First-principles data

ordered Ir₂Si₀.₂₅Ge₀.₇₅ (Pm) by HSE06 => theoretical band gap 0.00 eV
Ba2Sr2PbTe5 (Amm2) by HSE12s => theoretical band gap 1.84 eV